orthorhombic Al6Ru (Cmcm), silver incorporated on the aluminum sublattice (site 3 of 3), on 1 of 24 sublattice sites | vdW-DF-C09 | N(E) within ~0.4 eV of E_F: 0.268 states/eV per atom
IrMo, (110) slab, parent-cubic {100} orientation, thickness of about 10 Å, with replacement of the outermost iridium by cobalt | PBEsol+SOC | calculated band gap E_g: 0.00 eV
monoclinic GaWSrO5 (010) surface (C2/c), film thickness 9.1 Å | HISS | ionization energy: 6.40 eV
tetragonal PdPtCoV (I-4m2) | PBEsol+SOC (remark: doubtful) | net spin moment: 0.13 μ_B/atom
orthorhombic CdCa2Sb2 (001) surface (Pnma), film thickness 8.7 Å | AM05 | electron affinity χ: 2.38 eV
rhombohedral Cu2Ni3Ru2 (R-3m) | PBEsol | lowest zone-centre optic mode frequency (negative when imaginary): 56.31 cm⁻¹
orthorhombic Pb5S3SeTe (100) surface (Imm2), film thickness 6.4 Å | PBEsol | γ_surf: 0.56 J/m^2
tetragonal InCo2Nb2 (P4/mbm) | vdW-DF (remark: doubtful: it includes the strain energy of another functional's geometry) | formation energy per atom: -0.05 eV atom⁻¹
monoclinic AuPd6Sb2 (010) surface (C2/m), film thickness 4.1 Å | HSE06 | N(E) within ~0.2 eV of E_F: 0.424 states/eV per atom
orthorhombic Ga2GeO5 (Pnnm), cadmium incorporated on the gallium sublattice (6-fold site), on 1 of 8 sublattice sites | r2SCAN (remark: doubtful) | cell spin magnetic moment: 0.500 μB | maximum atom-resolved spin moment: 0.131 μB
trigonal AgPt2Mg6 (10-10) surface (P-3m1), film thickness 4.0 Å | HSE12 (remark: doubtful) | N(E) within ~0.2 eV of E_F: 0.337 states/eV per atom
monoclinic Ti3Si5C8 (Pm), aluminum incorporated on the silicon sublattice (site 4 of 5), on 1 of 10 sublattice sites | HSE06 | calculated width of the largest electronic gap close to E_F: 1.277 eV | calculated electronic gap between occupied and empty levels: 0.084 eV | cell spin magnetic moment: 1 μB | maximum atom-resolved spin moment: 0.190 μB
monoclinic Ga5N3As2 (C2) | HSE06 | avg. distance from Ga to its 2 NNs: 2.001 Å
monoclinic Al5In6GeP10Sb2 (Cm), two solute atoms far from each other | HSE06 (remark: doubtful: it includes the strain energy of another functional's geometry) | pair association energy (negative favors association): 0.116 eV
rhombohedral ZnCuPt2 (R-3m) | r²SCAN+SOC | N(E) within ~0.2 eV of E_F: 0.473 states/eV per atom | mean magnitude of the group velocity on the Fermi surface: 6.785 10⁵ m/s
alpha-GeSe (Pnma), Re substituting for Ge, 1 in 16 | LDA | cell spin magnetic moment: 1 μB | maximum atom-resolved spin moment: 0.617 μB
trigonal TaSi2 (P3_212), platinum incorporated on the silicon sublattice, on 1 of 18 sublattice sites | HSE06 | N(E) within ~0.4 eV of E_F: 0.243 states/eV per atom
hexagonal Au3Co2Ti3 (P-62m) | EAM (force field) | incompressibility: 129 GPa
tetragonal InZnAu4Sr (I-4m2) | PET-OMAD-S (machine-learned potential) | second-order elastic constant C44: 18.18 GPa | ν_H: 0.385 | longitudinal wave speed c_L in a polycrystal: 3.108 km/s | polycrystalline shear wave velocity: 1.345 km/s | θ_D from the mean sound velocity: 167.7 K
Ir12Co2Ni (I4/m) | r2SCAN | atomic volume: 13.7 Å³/atom
orthorhombic BiAuOS (Cmme) | PBEsol | N(E) within ~0.4 eV of E_F: 0.048 states/eV per atom
monoclinic KGeF3 (010) surface (P2_1/m), film thickness 11.2 Å | r2SCAN | γ_surf: 0.24 J/m^2
TaCr2 (Fd-3m), Li substituting for Cr, 25% Li | AM05 | N(E) within ~0.4 eV of E_F: 0.905 states/eV per atom
Al7Ag3, (110) slab, parent-cubic {551} orientation, thickness of about 12 Å, with replacement of the outermost aluminum by tin | TM | electron work function: 4.19 eV
hexagonal MoWTa2P4 (P-6m2) | r2SCAN | atomic volume: 15.1 Å³/atom
monoclinic CdCs2AsH (P2_1/m) | r2SCAN | m_e*: 0.39 mₑ
triclinic Zn5HgSe6 (P1), neutral missing zinc atom (site 1 of 5), periodic cell with 24 atoms | HSE06 | calculated electronic gap between occupied and empty levels: 0.000 eV
monoclinic NbTa2Se6H3 (Cm) | LDA | enthalpy of mixing ΔH_mix from the R3m end members TaSe2H and NbSe2H: -0.503 meV/atom
trigonal Zn2Ag2MgSr (11-20) surface (P-3m1), film thickness 9.0 Å | MVS (remark: doubtful) | N(E) within ~0.2 eV of E_F: 0.474 states/eV per atom
hexagonal InNb4C2Se (P-6m2) | PBEsol (remark: without LO-TO splitting) | highest phonon wavenumber at q = 0 (without LO–TO splitting): 649 cm⁻¹
orthorhombic MoWTa (100) surface (Fmm2), film thickness 7.9 Å | r2SCAN | N(E) within ~0.2 eV of E_F: 0.943 states/eV per atom
rhombohedral Cs3SbTe3 (R3m) | r²SCAN+rVV10 | m_e*: 0.52 mₑ